Q: What does r2SCAN on r2SCAN+rVV10 geometries give for reacted SOCl2 (split into ClOS (on Si) and Cl (on Si)) on hydrogen-passivated Si(111) surface with one H per outermost Si atom (0.87 nm⁻² coverage) (remark: other products may be lower)?
A: The shift of the vacuum level by the adsorbate (relative to the adsorbate-free surface) is 0.32 eV.

Task: estimate the r2SCAN-D4//ωB97X-D3(BJ) result for the gas-phase dissociative ionization e⁻ + W(CO)4(NMe3) → W(CO)3(NMe3) + CO⁺ + 2 e⁻ (remark: not checked against measurements).
Answer: thermochemical threshold energy at 0 K 15.84 eV

Task: estimate the optB86b-vdW on r2SCAN geometries result for tin diffusing by the vacancy mechanism in hexagonal N1 Nb1 in No. 187 (occupying the N lattice site, associated with a missing N atom) (remark: not checked against measurements).
Answer: solute-vacancy binding energy (positive if they attract) 0.50 eV

Q: What does r2SCAN+rVV10 give for the band of the Si-O stretch of OH bonded to Hf and Si (one mode per cell) at the reacting site before the step O-HfCl3* + MeNH2 → O-HfCl2(NHMe)* + HCl (earlier: HfCl4 binds at O-H and loses Cl as HCl) on alpha-cristobalite SiO$_{2}$ (101) surface carrying 4.9 × 10¹⁴ single silanols/cm² (cell covering 1.6 square nanometres)?
A: The mean length of the stretching bonds is 1.675 Å and the Cartesian force constant between the bond's two atoms (along the bond) is 18.7 eV/Å².

Task: estimate the RPBE//rev-vdW-DF2 result for BH$_{3}$* → BH$_{2}$* + H* on Ir(111) at an hfac precoverage of 1.9 nm⁻² (1.61 nm² cell, hfac: hexafluoroacetylacetonate) (remark: any barrier to entering the layer is left out; no saddle was found on the path).
Answer: energy of the proposed path's top relative to the gas-phase reactant -1.67 eV

Task: estimate the rev-vdW-DF2 on r2SCAN+rVV10 geometries result for one N2 molecule in amorphous TiSi$_{2}$O$_{6}$ network (at one cell's bottleneck, in a ring of 2 Ti, 4 Si and 6 O atoms, centred 1.89 Å from the nearest atom of the undisturbed glass, closest contact N to O 2.52 Å) (remark: not checked against measurements; a learned potential made the glass).
Answer: barrier to permeation (highest point of the easiest path through the glass, relative to the free gas) 1.15 eV and barrier to diffusion (highest point of the easiest path through the glass, relative to the lowest site) 1.38 eV

Q: What does DFT-r2SCAN give for a Zn atom (bonded to 4 O; 2.65 Å from the defect) at interstitial H (charge -1; as a hydroxyl; nearest metals Zn at 2.4 Å, Zn at 2.4 Å, Zn at 2.6 Å, Zn at 2.7 Å and Zn at 3.2 Å) in amorphous Ga-Zn oxide (Ga:Zn = 1:1) (remark: not checked against measurements; a learned potential made the glass; metals trap two of the electrons; includes a lasting rearrangement of the glass; without the cell's charged background, about 0.2 eV higher per unit of positive charge; with the core hole its sign may differ)?
A: The initial-state Zn 1s binding-energy shift (relative to its element's mean in the defect-free film) is -0.54 eV and the initial-state Zn 1s binding-energy shift (relative to the same atom without the defect) is 0.27 eV.

Q: What does DFT-r2SCAN give for an O atom (bonded to 4 Zn; 2.79 Å from the defect) at an O vacancy holding one H (charge -1; as H on metal; the missing O was bonded to 4 Zn; nearest metals Zn at 1.9 Å, Zn at 1.9 Å, Zn at 2.0 Å, Zn at 2.5 Å and In at 3.0 Å) in amorphous In-Zn mixed oxide with a molar In-to-Zn ratio of 1:5 (remark: not checked against measurements; a learned potential made the glass; it may ionize in a larger cell; metals trap two of the electrons, and in HSE06 such forms are almost never as stable as charge +1; without the cell's charged background, about 0.2 eV higher per unit of positive charge; with the core hole its sign may differ)?
A: The initial-state O 1s binding-energy shift (relative to its element's mean in the defect-free film) is 0.28 eV and the initial-state O 1s binding-energy shift (relative to the same atom without the defect) is -0.01 eV.

Task: estimate the PBEsol on HSE06 geometries result for C on Ge's site next to N on Ge's site in diamond-cubic Ge in Fd-3m (at the measured lattice, charge 0, spin 1/2, about C3v symmetry, nucleus: N with 3 Ge at 1.94 to 1.95 Å, part of the defect, 3.61 Å from the atom with the most spin).
Answer: isotropic ¹⁴N hyperfine coupling a 6.78 MHz, axial ¹⁴N hyperfine coupling b (A∥ = a + 2b) 0.13 MHz, quadrupole coupling eQVzz/h of ¹⁴N -4.24 MHz and net spin on the atom (in its Voronoi cell) 0.011 electrons

Task: estimate the DFT-r2SCAN result for an O atom (bonded to 3 Ga; 2.23 Å from the defect) at an O vacancy (charge +2; the missing O was bonded to 3 Ga; nearest metals Ga at 2.2 Å, Ga at 2.5 Å, Ga at 2.5 Å, Ga at 3.0 Å and Ga at 3.6 Å) in amorphous form of Ga$_{2}$O$_{3}$ (remark: not checked against measurements; a learned potential made the glass; without the cell's charged background, about 0.2 eV higher per unit of positive charge; with the core hole its sign may differ).
Answer: initial-state O 1s binding-energy shift (relative to its element's mean in the defect-free film) 0.81 eV and initial-state O 1s binding-energy shift (relative to the same atom without the defect) 0.68 eV

Task: estimate the r2SCAN+rVV10 result for the ligand transfer F* + CCl4 → Cl* + CFCl3, which hands Cl to a top Zr atom (originally bonded to 5 F and 3 O) on F-covered monoclinic ZrO$_{2}$($\bar{1}$11), 18.0 F atoms/nm² (simulation cell with a 1.33 nm² cross-section parallel to the surface) (remark: other bonds change too; the product has a lower form; the starting site has a lower form; the surface is metastable, as it has a lower form).
Answer: length of the new Cl-Zr bond in the product 2.60 Å

Task: estimate the LAK on r2SCAN geometries result for Si3Ge (P-4m2) with Mg on 6.25% of the Ge sites (7.5×10²⁰ cm⁻³) (ordered alloy, periodic array of neutral dopants, at the undoped r2SCAN lattice, no spin-orbit coupling) (remark: not checked against measurements; its carriers are neither clearly free nor bound).
Answer: shift of the conduction band edge on doping (aligned at the host's cores) 0.101 eV, spectral weight kept by the conduction band edge 90 %, share of the conduction band edge on Mg 1.0 % and spin splitting of the conduction band edge (minority minus majority) 0.026 eV

Task: estimate the optB88-vdW//rev-vdW-DF2 result for SiCl4 adsorbed on Si-terminated IrSi(011) (axes b < a < c) precovered with 10.2 P per nm² (1.57 nm² cell) (remark: the same calculation in rev-vdW-DF2 missed its lab check on clean surfaces).
Answer: adsorption energy (negative if bound) -0.47 eV and change in adsorption energy from the clean surface (positive if weaker) 0.08 eV

Task: estimate the DFT-r2SCAN result for cleavage along a (0001) plane doped with Ni at Ru sites in hexagonal Ru in No. 194 (1 Ni per 4 primitive in-plane unit cells (planar density 3.95 × 10¹⁴ cm⁻²), electrically neutral cell, fracture plane between layers initially 2.13 Å apart) (remark: this method missed its lab check).
Answer: change in the relaxed work of separation per Ni atom (its segregation energy from the crystal to the new surface, negative if it embrittles) -0.53 eV and relative change in the relaxed work of separation (from the pure crystal's) -5.9 %

Q: What does r2SCAN+rVV10 give for the reaction Si-O + NH3 → Si-NH2 + H-O of one molecule with one Si-O bond in a-SiOₓ (x = 1.5, Si$_{44}$O$_{66}$ model) (at a representative 1.61 Å Si–O bond, attacked Si coordinated by 4 O, leaving O by 2 Si, Si–O–Si angle 165°, before adsorption of the molecule) (remark: the glass is a bond-switching model)?
A: The Bader charge of the attacked Si is 3.28 e and the Bader charge of the leaving O is -1.64 e.

Task: estimate the HISS result for interstitial O near the interface of amorphous ZrO2 on amorphous Al2O3 (0.2 Å into the amorphous Al2O3 from interface 2, bonded to 1 Al + 1 O + 2 Zr at charge 0, bonded to 2 Al + 1 Zr at charge -2) (remark: one site in one model; shallow levels aren't counted; the defect moves or rebonds away from this site; its depth differs with its charge).
Answer: stable charge with the Fermi level at the VBM of amorphous ZrO2 0.00 e and stable charge with the Fermi level at the CBM of amorphous ZrO2 -2 e

Task: estimate the DFT-r2SCAN result for an As$_{\mathrm{Al}}$ center in wurtzite AlN (spin state with total moment 1 μB for defect charge -1 and 0 μB for defect charge -2) (remark: one charge is never the lowest (negative U); such barriers missed their lab check, and real ones can be far lower).
Answer: classical capture barrier from the configuration-coordinate curves (electron capture at charge -1) 0.00 eV, Marcus capture barrier (electron capture at charge -1) 0.00 eV and Marcus capture barrier (hole capture at charge -2) 2.49 eV

Task: estimate the HSE06 on r2SCAN geometries result for an O atom (bonded to 1 In and 2 Ga at 1.84 to 2.08 Å) (the lower in coupling of 2 such) in amorphous indium gallium zinc oxide with an atomic ratio of In:Ga:Zn = 1:4:1 (defect-free, melt-quenched sample 6) (remark: such values missed their lab check; a learned potential made the glass).
Answer: quadrupole coupling C_Q of ¹⁷O 5.86 MHz

Task: estimate the rev-vdW-DF2//r2SCAN+rVV10 result for a neutral Se atom on Ge's site in clean Ge(001)-2x1 with its in-plane lattice constant changed by −3.0% (cell cross-section 1.20 nm² parallel to the surface) (remark: r2SCAN+rVV10 missed its lab check; may include the trapping of the dopant's carrier).
Answer: segregation energy from the ninth atomic layer to the top atomic layer (negative if favourable) -2.66 eV, segregation energy from the ninth atomic layer to the second atomic layer (negative if favourable) -1.52 eV, segregation energy from the ninth atomic layer to the third atomic layer (between the dimer rows) (negative if favourable) -0.59 eV, segregation energy from the ninth atomic layer to the third atomic layer (under a dimer row) (negative if favourable) -1.18 eV, segregation energy from the ninth atomic layer to the fourth atomic layer (between the dimer rows) (negative if favourable) -0.36 eV and segregation energy from the ninth atomic layer to the sixth atomic layer (negative if favourable) -0.16 eV

Q: What does r2SCAN+rVV10 give for the etch step NF3(g) → F (on 1 Ga) + NF2 (on 1 P) (NF3 breaking its N-F bond) on clean (110) surface of GaP (simulation cell with a 1.25 nm² cross-section parallel to the surface)?
A: The F-N distance at the transition state (a bond that the reaction breaks) is 1.58 Å and the lower bound on the transition state's imaginary frequency is 229 cm-1.

Task: estimate the r2SCAN+rVV10 result for a 4-atom Ta cluster on clean beta-phase Si$_{3}$N$_{4}$(0001) (remark: the surface is metastable, as it has a lower form; this method missed its lab check; reactions weren't searched for, so a lower one may exist).
Answer: energy of a form that breaks surface bonds, relative to the lowest intact form -0.05 eV

Task: estimate the HISS result for interstitial O near the orthorhombic Hf$_{0.5}$Zr$_{0.5}$O$_{2}$(100)/amorphous SiO$_{2}$ interface (3.0 Å into the orthorhombic Hf0.5Zr0.5O2 from interface 2, bonded to 1 Hf + 2 Zr at charge +1, bonded to 1 Hf + 2 Zr at charge -2) (remark: one site in one model; shallow levels aren't counted; includes a wider rearrangement of the stack; the defect moves or rebonds away from this site; its depth differs with its charge).
Answer: stable charge with the Fermi level at the VBM of orthorhombic Hf0.5Zr0.5O2 1 e and stable charge with the Fermi level at the CBM of orthorhombic Hf0.5Zr0.5O2 -2 e

Task: estimate the harmonic transition-state theory on RPBE//rev-vdW-DF2 result for loss of one O atom from adsorbed CH$_{3}$CCHC(CH$_{3}$)O to the surface, forming CH$_{3}$CCHCCH$_{3}$* and O*, on Al-terminated NiAl(100) (remark: a lower path, on which other bonds change too, may exist).
Answer: log10 of the forward rate constant in s⁻¹ (200 °C) 8.0, log10 of the forward rate constant in s⁻¹ (300 °C) 8.9, log10 of the forward rate constant in s⁻¹ (400 °C) 9.6 and log10 of the backward rate constant in s⁻¹ (300 °C, per site at unit coverages) -2.7

Task: estimate the ωB97M-V/SMD//B3LYP-D4 result for the first intermediate in the aqueous cleavage of the Si-O bond of SiF3-OSi(NH2)3 (a cluster model of silicon oxynitride) by H3PO4 (3 further explicit waters, etchant at 1 mol/L, associative path; at this point: adduct).
Answer: Si-O Wiberg bond order (bond to the leaving group) 0.67, intrinsic atomic orbital charge on the central Si 2.02 e and intrinsic atomic orbital charge on the leaving O -1.01 e

Q: What does r2SCAN+rVV10 give for HfO$_{2}$ (polar orthorhombic, Pca2_1) with Sr on 3.12% of cation sites and O-site vacancies of which 1.56% of O sites are compensating and 3.12% uncompensated (0 GPa, one Hf$_{31}$SrO$_{61}$ quasirandom supercell, spatially uniform +P to −P switching, cross-plane oxygen motion through Pbcm) (remark: this method missed its lab check; real films switch at far lower fields)?
A: The intrinsic coercive field from the path's steepest slope (forward) is 17.4 MV/cm and the intrinsic coercive field from the path's steepest slope (backward) is 16.3 MV/cm.

Q: What does DFT-r2SCAN give for near-interfacial oxygen vacancy in the GeO$_{2}$/Ge(001) system (5.1 Å into the amorphous GeO2 from interface 2, total charge 0, reaction: Ge-Ge + a free H atom → Ge• + H-Ge, or a bridge of H) (remark: one path at one site in one model; may include a change elsewhere in the stack; not checked against measurements)?
A: The energy of the final state relative to the neutral site alone and a free H atom is -2.32 eV.

Q: What does DFT-r2SCAN give for a nearest-neighbor W$_{\mathrm{Hf}}$–C$_{\mathrm{O}}$ pair in ordered Hf$_{0.5}$Zr$_{0.5}$O$_{2}$ in No. 7 (polar orthorhombic polymorph, (001) planes occupied alternately by hafnium and zirconium, defect of net charge 0 at the oxygen position 2.04 to 2.13 Å from 2 Hf and 2.17 Å from 1 Zr) (remark: such values missed their lab check, which had only other elements; the frozen core may make Hf's shifts 10 to 20% too large)?
A: The initial-state Hf 4f binding-energy shift from the perfect crystal (one atom 3.0 Å from the defect's centre) is -0.09 eV.

Q: What does PBEsol on rescaled r2SCAN geometries give for the bound Cl–vacancy pair, with the vacancy on the Nb site, in tetragonal Al3 Nb1 in No. 139 (remark: not checked against measurements)?
A: The log10 of the vacancies per host atom needed to trap half of the Cl (100 °C) is -62.0, the log10 of the vacancies per host atom needed to trap half of the Cl (400 °C) is -34.4 and the log10 of the vacancies per host atom needed to trap half of the Cl (800 °C) is -21.6.

Q: What does DFT-r2SCAN give for a Cr$_{\mathrm{Ga}}$ center in CuAu-I ordered In$_{0.5}$Ga$_{0.5}$As (spin state with total moment 3 μB for defect charge 0 and 4 μB for defect charge -1) (remark: one charge would lose its carrier to a band)?
A: The mass-weighted displacement ΔQ between the charge states (0/-1) is 2.85 amu^½ Å and the largest displacement of an atom between the charge states (0/-1) is 0.13 Å.

Task: estimate the r2SCAN+rVV10 result for a supported Al_5 cluster on bare TaC(100) (non-reacted adsorption configuration) (remark: this method missed its lab check; a larger cell may hold a lower, longer shape).
Answer: energy of the heaped or upright form less the flat-lying form 0.03 eV

Task: estimate the HSE06 (partly with r2SCAN force constants) + T-matrix result for a Fe$_{\mathrm{In}}$ center in ZB InAs (uncharged, 5 unpaired e⁻) (remark: not checked against measurements; leaves out scattering by the defect's spin or reorientation).
Answer: lowest resonant phonon-scattering frequency (sharp or broad, from the scattering phase shifts) 2.0 THz

Q: What does optB88-vdW on rev-vdW-DF2 geometries give for an ordered monolayer of the sulfonic acid C6H6O3S (R-SO3H → RSO3* + H*, R = phenyl, H* on a surface anion) on uncoated rutile-phase TiO$_{2}$(110) (2.61 molecules per square nanometre, with 1 in the computational cell) (remark: not checked against measurements; sensitive to the slab's thickness)?
A: The reaction energy per molecule (from the uncoated surface and the gas, negative if favourable) is -2.73 eV.